First-principles data

Within DFT-PBEsol, triclinic TiNbTa₈Mo₂ (P1̄) is found to have a density of states N(E) averaged over approximately EF ± 0.4 eV of 1.115 states/eV per atom, an isotropic shear modulus μ (Hill approximation) of 65.90 GPa, a Young's modulus (Voigt–Reuss–Hill average) of 178.6 GPa, a largest normal-mode wavenumber at the simulation cell's Brillouin-zone center of 225.3 cm-1, an alloy formation enthalpy from the C2/m parent compounds NbTa₄Mo and TiTa₄Mo of 1.332 meV/atom and a Poisson's ratio (Voigt–Reuss–Hill average) of 0.355.

Within r2SCAN+SOC, a neutral Pd-on-Pt antisite (site 4 of 5) in Pt12Pd3Ga (P4/mmm) (32-atom cell) is found to have a density of states N(E) averaged over approximately EF ± 0.4 eV of 1.142 states/eV per atom.

Mo substituting for As in Cu3AsSe4 (I-42m) (1 in 4) was studied in optB86b-vdW, where its density of states N(E) averaged over approximately EF ± 0.4 eV equals 0.380 states/eV per atom.

Within r2SCAN+SOC, tetragonal HfZrGe₂As₂ (P4mm) is found to have a density of states N(E) averaged over approximately EF ± 0.4 eV of 0.309 states/eV per atom.